We ran DFT-r2SCAN on CrPd3 (I4/mmm) (-1.6% biaxial strain in the (001) plane) (remark: doubtful) and found that its V/N is 14.7 Å³ per atom.